DFT results

We ran ωB97M-V//ωB97X-D3(BJ) on the gas-phase dissociation LiI⁺ → Li⁺ + I (remark: not checked against measurements) and found that its dissociation energy at 0 K is 0.68 eV.
When an extra Ga atom in phosphosilicate glass with one P to eight Si (charge 0, mean over cells' lowest sites) is calculated with r2SCAN (remark: the glass is a bond-switching model), the Bader charge on the Ga atom is 1.35 e and the total spin moment M_tot is 1 Bohr magnetons.
We ran optB88-vdW//r2SCAN+rVV10 on RuO4 adsorbed on a full inhibitor layer of HCOOH (bound by HCOOH → CHO2* + ½ H2; 5.6 per nm²) on clean (100) surface of TiN (lateral cell area: 1.78 nm²) (remark: not checked against measurements; its electronic state is in doubt; the adsorbed precursor is ionized, so this holds only at about one per cell) and found that its E_ads of the molecule (negative = bound) is -0.89 eV.
We ran CCSD(T)//PBE0-D3(BJ) on the gas-phase reaction AlEt2Cl + H2O → AlEtCl(OH) + C2H6 (remark: not checked against measurements) and found that its ΔH(298 K) of reaction is -148.1 kJ mol⁻¹.
We ran rev-vdW-DF2 on *SiHN(CH3)2 → *SiN(CH3)2 + *H over Mo(111) and found that its breaking Si-H bond distance at the TS is 1.81 Å, its rigid-slab imaginary frequency at the first-order saddle point, given as a positive number is 437 cm-1, its transition-state net Bader charge of the adsorbate is -0.67 e and its ΔE_ZPE‡ for the forward reaction is -0.04 eV.
We ran LAK on r2SCAN geometries on an O atom (bonded to 4 In; 3.69 Å from the defect) at an O vacancy holding two H (charge +2; as one H on metal and a hydroxyl; the missing O was bonded to 4 In; nearest metals In at 1.9 Å, In at 2.2 Å, In at 2.3 Å, In at 2.5 Å and In at 3.7 Å) in non-crystalline In2O3 (remark: such values missed their lab check; a learned potential made the glass) and found that its C_Q(¹⁷O) is 2.20 MHz.
When the reaction HBr(g) → HBr(surface, split or whole) on initially bare anatase TiO2(101), after adsorbing 7.8 HBr per nm² (1.16 nm² cell) is calculated with rev-vdW-DF2//r2SCAN+rVV10 (remark: not checked against measurements; a rebuilt layer, which a real surface needn't reach), the avg. reaction energy, zero to current coverage is -0.84 eV and the mean differential reaction energy over the coverage step from 5.2 per nm² to this coverage is -0.26 eV.
We ran HSE06 on amorphous gallium zinc oxide (5:1 Ga:Zn) with one O replaced by N (O site originally coordinated by three Ga at 1.84, 1.92 and 1.96 Å, Fermi level at the CBM, relative to ½N2 and ½O2) (remark: a learned potential made the glass; not checked against measurements, and a related check on crystals missed; one site in one model) and found that its E_form, charge state +1 is 6.59 eV and its E_form, charge state -1 is 3.40 eV.